First-principles data

Q: What does LAK give for Cd3MgSe7Zn3 (R3m) ((0001) biaxial strain, ε = +4.5%)?
A: The calculated band gap is 1.6 eV.